Simulation summary

Bi2InO4F (No. 12), neutral O_i, 24-atom cell, from the pure elements | hybrid DFT (HSE06) | defect formation energy: 2.10 eV